Simulation summary

DFT (LDA) run on BaTeS2 (space group P4mm) finished: D(E) averaged from about 0.4 eV below to about 0.4 eV above EF = 0.245 states/eV per atom
HISS+SOC run on WAl12 (space group Im-3) finished: D(E) averaged from about 0.4 eV below to about 0.4 eV above EF = 0.257 states/eV per atom
rVV10 run on NbMo2Se2Te4 (space group P3m1) finished: D(E) averaged from about 0.4 eV below to about 0.4 eV above EF = 0.538 states/eV per atom
DFT-PBEsol run on Au3Cu (space group Pm-3m), palladium atom occupying a copper lattice site (PdCu), doped with 12.5% palladium finished: D(E) averaged from about 0.4 eV below to about 0.4 eV above EF = 0.302 states/eV per atom
BEEF-vdW run on Co2Al5 (space group P6_3/mmc) (remark: doubtful: the average over energy may be far from the value at the Fermi level itself, and can even change the other way) finished: D(E) averaged from about 0.4 eV below to about 0.4 eV above EF = 0.299 states/eV per atom
r2SCAN+rVV10 run on Ti2In5 (space group P4/mbm) finished: D(E) averaged from about 0.4 eV below to about 0.4 eV above EF = 0.617 states/eV per atom
DFT-PBEsol run on IrGe4 (space group P3121), Cd substituting for Ge (site 2 of 3), 1 in 24 finished: D(E) averaged from about 0.4 eV below to about 0.4 eV above EF = 0.297 states/eV per atom
r2SCAN+SOC run on ordered Cu4Si0.5Ge0.5 (space group P4/m) finished: D(E) averaged from about 0.4 eV below to about 0.4 eV above EF = 0.247 states/eV per atom, alloy formation enthalpy from the C2/m parent compounds Cu4Ge and Cu4Si = 1.033 meV per atom
hybrid DFT (HSE06) run on PtCuAl (space group P-3m1), neutral missing copper atom (VCu) (site 2 of 2), supercell of 36 atoms finished: D(E) averaged from about 0.4 eV below to about 0.4 eV above EF = 0.277 states/eV per atom
vdW-DF-C09 run on Hf2ZrIr9 (space group P4/mmm) finished: D(E) averaged from about 0.4 eV below to about 0.4 eV above EF = 0.747 states/eV per atom
hybrid DFT (HSE06) run on B8 AlP, silicon atom occupying a phosphorus lattice site (SiP), doped with 2.78% silicon finished: D(E) averaged from about 0.4 eV below to about 0.4 eV above EF = 0.141 states/eV per atom
rev-vdW-DF2 run on HfTaS2Te2 (space group P3m1), neutral missing sulfur atom (VS) (next to 3 Ta), supercell of 24 atoms finished: D(E) averaged from about 0.4 eV below to about 0.4 eV above EF = 0.382 states/eV per atom